Computed values

| Formula | Space group | Theory | Calculated band gap [eV] | measured |
|---|---|---|---|---|
| trigonal HgO (mercury oxide) | P3_221, trigonal | PBE+D3 | 0.63 | HgO (montroydite, Pnma): band gap 1.9 eV |